Simulation summary

At the r2SCAN + a Boltzmann size-effect model level, lithium nickel nitride (Li₅Ni₃N₃) (P6̄2m) (J ∥ [112̄0] on (0001), single crystal, Fuchs-Sondheimer-type diffuse surfaces with p = 0) (remark: not checked against measurements; its bulk resistivity comes from a calculation that missed its lab check) shows a ρ(295 K) of a square wire, w = h = 5 nm of 844 μΩ·cm, a ρ(295 K) of a square wire, w = h = 10 nm of 439 μΩ·cm and a ρ(295 K) of a square wire, w = h = 20 nm of 237 μΩ·cm.